First-principles data

1. hexagonal GaIn2Ni3 (space group P6/mmm): r2SCAN energy of formation -0.24 eV per atom
2. perovskite SnCaO3: PBE energy of formation -2.22 eV per atom
3. rhombohedral Zr3N3SF (space group R-3m): r²SCAN+rVV10 energy of formation -2.35 eV per atom
4. Li2ZnO2 (space group P42/nmc): r²SCANh energy of formation -1.84 eV per atom
5. rhombohedral Tc2Os2Sr3O12 (space group R32): r2SCAN energy of formation -2.04 eV per atom
6. rhombohedral Au13Na5 (space group R3m): r2SCAN energy of formation -0.29 eV per atom
7. RbFe2F7 (space group P4/mmm): r²SCAN+U energy of formation -2.70 eV per atom
8. monoclinic FeCu3S4 (space group P21/m): PBE energy of formation -0.26 eV per atom
9. tetragonal Al8La5 (space group I-4m2): r2SCAN energy of formation -0.47 eV per atom
10. orthorhombic LuLa2Cl9 (space group Cmcm): HSE06 energy of formation -2.52 eV per atom
11. tetragonal RuSrKO4 (space group P4/nmm): r²SCAN+rVV10 energy of formation -2.00 eV per atom
12. tetragonal LuCs3Cl6 (space group I4/m): r²SCAN+rVV10 energy of formation -2.50 eV per atom
13. Nb2Mo2O11 (space group R-3m): r2SCAN energy of formation -2.45 eV per atom
14. orthorhombic MnLi2O2 (space group I212121): HSE06 energy of formation -1.87 eV per atom
15. BiNbO4 (space group I41/a): r²SCAN+rVV10 energy of formation -2.33 eV per atom
16. CrTaO4 (space group P21/c): r²SCAN+U energy of formation -2.86 eV per atom